DFT results

compound	symmetry	functional	result
LaMgAlS4 (lanthanum magnesium aluminum sulfide)	Ama2	r2SCAN	volume 22.9 Å³ per atom
TlAl3P2S2	Amm2	HSE06	calculated least direct gap 2.27 eV